| Compound | Symmetry | System | Theory | Remark | Result |
|---|---|---|---|---|---|
| VZr3Ti2N6 | P-3m1 | - | N12 | - | formation energy -1.49 eV/atom |
| PdSbAs | Pmn2_1 | (001) plane strained biaxially by -0.8% | r²SCAN-L | - | mean atomic volume 21.5 A^3/atom |
| In4AlP5 | Imm2 | on the lattice of In4AlAs5 | r²SCAN | - | average distance from each atom to its closest neighbor 2.562 Å; mean distance between the phosphorus site and the 4 closest atoms 2.607 Å |
| KCs4CuO2Se | P4/mmm | - | HSE06 | - | computed VBM–CBM gap 2.07 eV |
| ordered Hf0.5Zr1.5Zn | P4mm | - | r²SCAN | - | DOS within ~0.2 eV of EF 0.838 states/eV per atom |
| InGaOSe2 | Cc | - | r²SCAN | doubtful: it relaxed to a cell whose proportions differ from the given one's by over 8% | lowest ω_opt(Γ) (< 0 if imaginary) 30.06 cm^-1; average electronic part of the relative permittivity 5.396; long-wavelength index of refraction (isotropic average) 2.323 |
| intermetallic Ba2AlAu | P3m1 | same cell size and shape as Ba2MgAu | GGA-PBEsol | - | DOS within ~0.2 eV of EF 1.198 states/eV per atom; ⟨vF⟩ 2.426 10⁵ m/s; direction-averaged Drude plasma frequency 2.462 eV; basal-plane Drude plasma energy ħω_p 2.671 eV; c-axis Drude plasma frequency 1.980 eV; direction-averaged ρλ 23.04 10⁻¹⁶ Ω m² |
| Li2SiSe3 | Imm2 | same cell size and shape as Li2GeSe3 | HSE06 | - | lowest ω_opt(Γ) (< 0 if imaginary) 62.64 cm^-1 |
| Zr4SiGe3Te2Se2 | Fmm2 | - | MACE-MPA-0 (machine-learned potential) | doubtful: it relaxed to a cell whose proportions differ from the given one's by over 8% | formation energy -0.92 eV/atom |
| ordered Sc0.75Al0.25N | C2/m | - | PET-OMAD-S (machine-learned potential) | - | mean atomic volume 10.5 A^3/atom |
| molybdenum vanadium telluride (MoVTe4) | P-6m2 | - | r²SCAN+rVV10 | - | lattice parameter along the a axis 3.572 Å; lattice parameter c 14.07 Å; crystal density 7.021 g cm⁻³; average distance from each atom to its closest neighbor 2.713 Å; shortest Te nearest-neighbour distance 2.700 Å; longest Te bond length in the first coordination shell 2.727 Å |
| Pt5Rh | P4/mmm | - | GGA-PBEsol | - | single-crystal elastic constant C33 377.9 GPa; single-crystal elastic constant C44 93.97 GPa; direction-averaged Drude plasma frequency 7.267 eV; basal-plane Drude plasma energy ħω_p 7.530 eV; c-axis Drude plasma frequency 6.709 eV; direction-averaged ρλ 4.356 10⁻¹⁶ Ω m² |
| W4Rh | I4/m | - | HSE06 | - | DOS within ~0.2 eV of EF 0.791 states/eV per atom |
| CuCoS2 | P21/m | - | B1WC | - | mean atomic volume 15.6 A^3/atom |
| Sn2STe3 | P-3m1 | - | r²SCAN+rVV10 | - | DOS within ~0.4 eV of EF 0.498 states/eV per atom |
| intermetallic MoNiGa | Imma | - | LDA | - | DOS within ~0.2 eV of EF 0.573 states/eV per atom |
| Sn3Ge3S3Te2Se | Cm | - | LDA | doubtful | me* 0.26 m_e |
| intermetallic FeRu3 | C2/m | - | MACE-MPA-0 (machine-learned potential) | not the ground state | mean atomic volume 13.5 A^3/atom |
| Hf2PdAg | P4/mmm | - | OFR2 | - | formation energy -0.25 eV/atom |
| Cd2AsBr | I-42d | - | HSE06 | - | computed VBM–CBM gap 1.35 eV |
| Mg4N2Se | Cmcm | - | GW (G0W0 from r²SCAN) | - | computed minimum direct energy gap 2.206 eV |
| calcium nickel manganese germanide (CaNiMnGe2) | I-4m2 | - | HSE06 | - | mean atomic volume 17.9 A^3/atom |
| lithium cadmium iodide (Li2CdI4) | Cmmm | - | r²SCAN | - | total (electronic + ionic) dielectric constant 15.0 |
| titanium germanide (Ti3Ge) | Pm-3n | - | MS-B86bl | - | DOS within ~0.2 eV of EF 1.439 states/eV per atom |